First-principles data

According to HISS, an O vacancy with added 2 F near the interface of monoclinic HfO2(001) on amorphous SiO2 (2.5 Å into the monoclinic HfO2 from interface 1) (remark: one site in one model; involves a charge at which the stack's own anions bond to each other; the same calculation in HSE06 missed its lab check) has a CTL (+2/+1) relative to the m-HfO2 VBM of 1.30 eV.